## NaTiNBr (space group R3m), +2% biaxial strain in the (11-20) plane, other dimensions held
CHGNet 0.3.0 (machine-learned potential) results
strain energy: 4.518 meV/atom
mean in-plane stress (negative in compression): 1.852 GPa

## Cs2PtI6 (space group Fm-3m), +0.8% biaxial strain in the (111) plane
r2SCAN+rVV10 results
strain energy: 0.422 meV/atom
mean in-plane stress (negative in compression): 0.233 GPa

## MgO$_{3}$Si (space group Pbcn), biaxially strained by +1.2% in the (001) plane
rigid-ion Morse (force field) results
strain energy: 1.776 meV/atom
mean in-plane stress (negative in compression): 2.104 GPa

## galena (PbS), biaxially strained by +1.5% in the (001) plane
GGA-PBE results
strain energy: 4.612 meV/atom
mean in-plane stress (negative in compression): 1.843 GPa